First-principles data

[DFT (r2SCAN)] Si, potassium at a substitutional site, charge state 0, 1 unpaired spin, K displaced from the lattice site: distance from K to Si (the 2 nearest Si among the neighbors of K and of its starting site) = 2.91 Å, distance from K to Si (the 3rd to 4th nearest Si among the neighbors of K and of its starting site) = 3.08 Å